interstitial H near the interface of Hf0.5Zr0.5O2/SiO2 on Si(001), 6.5 Å into the Si from interface 1, the upper (001) face of Si against SiO2, bonded to 2 Si at charge +1, bonded to 1 Si at charge -1
functional: r2SCAN
remark: one site in one model; its depth differs with its charge; the same calculation in HSE06 missed its lab check
+1/-1 trap level above the silicon valence band edge: 0.56 eV

an N dangling bond (backed by two Si) near the interface of nitrided SiO2 on Si(001), 2.0 Å into the amorphous SiO2 from interface 2
functional: TASK
remark: one site in one model; one charge is only metastable; the same calculation in HSE06 missed its lab check
0/-1 trap level above the silicon valence band edge: -0.67 eV

an O vacancy with added H near the interface of Al2O3 on Si(001), 0.2 Å into the amorphous Al2O3 from interface 1, the upper (001) face of Si against Al2O3
functional: r2SCAN
remark: one site in one model; a metastable level in HSE06; the same calculation in HSE06 missed its lab check
+1/0 trap level above the silicon valence band edge: 0.73 eV

O vacancy near the interface of a HfO₂ and SiO₂ bilayer on Si(110), HfO₂ outermost, 0.6 Å into the amorphous SiO2 from interface 2, the first interface of SiO2 with HfO2, at a site bonded to 2 Hf + 1 Si
functional: TASK
remark: one site in one model; not converged with the cell's size; the same calculation in HSE06 missed its lab check
+2/0 trap level above the silicon valence band edge: 0.67 eV

H_i close to the Si(001)–Si₄O₅N₂ boundary, bonded to 2 Si (charge +1) or 1 Si (charge -1), 2.4 Å into Si from interface 1
functional: TASK
remark: one site in one model; its depth differs with its charge; the same calculation in HSE06 missed its lab check
+1/-1 trap level above the silicon valence band edge: 0.62 eV

threefold-coordinated Si atom bonded to two Si and one O, close to the interface of ZrO₂/SiO₂ on Si(001), 0.6 Å below the upper SiO₂/Si(001) interface (interface 1), in the Si
functional: TASK
remark: one site in one model; the same calculation in HSE06 failed its lab check
+1/0 trap level above the silicon valence band edge: 0.18 eV

O vacancy with added 2 H near the interface of HfO2 on Si(001), 0.3 Å into the amorphous HfO2 from interface 1, the upper (001) face of Si against HfO2
functional: HSE06
remark: one site in one model; one charge is only metastable; this method missed its lab check
+1/0 trap level above the silicon valence band edge: -0.73 eV

nitrogen vacancy near the Si₃N₄/Si(001) interface, 0.3 Å from interface 1 in a-Si₃N₄, coordinated by 3 Si
functional: r2SCAN
remark: one site in one model; the carrier is trapped on other atoms nearby; the defect moves or rebonds away from this site; not converged with the cell's size; the same calculation in HSE06 missed its lab check
0/-1 trap level above the silicon valence band edge: 0.27 eV

an N vacancy near the interface of Si2N2O on Si(001), 3.2 Å into the amorphous Si2N2O from interface 2, at a site bonded to 3 Si
functional: r2SCAN
remark: one site in one model; the same calculation in HSE06 missed its lab check
+1/-1 trap level above the silicon valence band edge: 0.70 eV